Within LDA, V substituting for Cd in CdHg2SeTe2 in I-4m2 (1 in 5) (remark: doubtful: it includes the strain energy of another functional's geometry) is found to have an energy of substitution of 1.36 eV.
Within PBEsol, Sc substituting for Ti (site 2 of 2) in Ca3LaTi4O12 in Pm (1 in 8) is found to have an energy of substitution of -0.89 eV.
P replacing N (next to 2 Ga and 2 In) in In₃Ga₂AlN₆ in P2, No. 3 (on 1 of 12 sublattice sites) was studied in BEEF-vdW (remark: doubtful: it includes the strain energy of another functional's geometry), where its energy of substitution equals 1.10 eV.
Lu replacing In in chalcopyrite copper indium sulfide (on 1 of 8 sublattice sites) was studied in SevenNet-l3i5 (machine-learned potential), where its energy of substitution equals -2.69 eV.
Within r²SCAN, Mo replacing Ti (site 2 of 2) in Ni3Ti-type TiPd₃ (on 1 of 12 sublattice sites) is found to have an energy of substitution of 3.23 eV.
Within PBEsol, Si replacing Al (site 1 of 3) in GaAl₃N₂As₂ in Pm, No. 6 (on 1 of 12 sublattice sites) is found to have an energy of substitution of 1.65 eV.
Sn substituting for V in Mg3V2O8 in Cmce (1 in 4) was studied in r2SCAN+rVV10, where its energy of substitution equals 6.03 eV.
Cd replacing As in niobium arsenide (NbAs) in I4₁md, No. 109 (on 1 of 18 sublattice sites) was studied in r2SCAN-L (remark: doubtful: it includes the strain energy of another functional's geometry), where its energy of substitution equals 3.74 eV.
Ag replacing Ge (site 2 of 2) in HfGe₃O₈ in P2/m, No. 10 (on 1 of 12 sublattice sites) was studied in WC (remark: doubtful: it includes the strain energy of another functional's geometry), where its energy of substitution equals 6.56 eV.
Hg replacing Tl in RbTlIn₂I₄ in P2/m, No. 10 (on 1 of 4 sublattice sites) was studied in PET-OMAD-S (machine-learned potential), where its energy of substitution equals 0.79 eV.
Ca replacing Sr in strontium stannate (SrSnO₃) in Imma, No. 74 (on 1 of 6 sublattice sites) was studied in LDA, where its energy of substitution equals 0.10 eV.
Sn replacing Hf in CdI2-type hafnium ditelluride (on 1 of 9 sublattice sites) was studied in r2SCAN+D3(BJ), where its energy of substitution equals 2.92 eV.
Within optB88-vdW, Ge replacing Al (next to 1 Ni and 7 Ru) in Ru₆NiAl₇ in R-3, No. 148 (on 1 of 14 sublattice sites) (remark: doubtful: it includes the strain energy of another functional's geometry) is found to have an energy of substitution of 0.94 eV.
Within r²SCAN, Mg replacing Ag in Ca₂AgAl₇ in P4mm, No. 99 (on 1 of 4 sublattice sites) (remark: doubtful) is found to have an energy of substitution of 1.01 eV.
Na substituting for Sr in Sr2PtNiO6 in R-3 (1 in 6) was studied in PBEsol, where its energy of substitution equals 4.11 eV.
Sn substituting for Sb in Al8PAs6Sb in Pmm2 (1 in 4) was studied in HSE06 (remark: doubtful: it includes the strain energy of another functional's geometry), where its energy of substitution equals 2.03 eV.
Tl replacing Al in ZrIrNiAl in F-43m, No. 216 (on 1 of 8 sublattice sites) was studied in r²SCAN, where its energy of substitution equals 2.12 eV.
Within PET-MAD-S 1.6 (machine-learned potential), Zr replacing Ti in TiNb₅ in C2/m, No. 12 (on 1 of 4 sublattice sites) is found to have an energy of substitution of 0.23 eV.
Within r²SCAN, Hf replacing Zr in Zr₃Mo₃N₄ in R32, No. 155 (on 1 of 12 sublattice sites) is found to have an energy of substitution of 0.11 eV.
Zn replacing Cu in CuIn₂PSe₂ in I-4m2, No. 119 (on 1 of 5 sublattice sites) was studied in N12, where its energy of substitution equals 0.03 eV.
Within r²SCAN, Cr replacing Mn in MnFeSn₄ in I422, No. 97 (on 1 of 4 sublattice sites) is found to have an energy of substitution of 0.41 eV.
Within optB88-vdW, Bi replacing Pb (site 2 of 3) in ordered PbSe₀.₂₅Te₀.₇₅ in Pmmm, No. 47 (on 1 of 16 sublattice sites) (remark: doubtful) is found to have an energy of substitution of 0.88 eV.
Within r²SCAN, Ge replacing Sb (site 1 of 2) in Sr₈Sb₅Te in I-4, No. 82 (on 1 of 10 sublattice sites) is found to have an energy of substitution of 2.03 eV.
Cl substituting for Se (3-fold site) in LaCuSe2 in P21/c (1 in 16) was studied in vdW-DF-cx (remark: doubtful: it includes the strain energy of another functional's geometry), where its energy of substitution equals 0.32 eV.